Calculated properties

compound  symmetry  system  theory  remark  substitution energy [eV]
LiNbO3-type ZnGeO3  R3c  Se substituting for Ge, 1 in 8  PBEsol+D3(BJ)  doubtful: it includes the strain energy of another functional's geometry  4.28